DFT results

We ran HSE03 on SnGe2Si2 (C2/m) and found that its calculated band gap E_g is 0.55 eV.

We ran vdW-DF3-opt2 on MoTa3(110) (Fm-3m, #225) (6.9 Å film) (remark: doubtful: it includes the strain energy of another functional's geometry) and found that its surface energy per unit area is 2.81 J/m^2.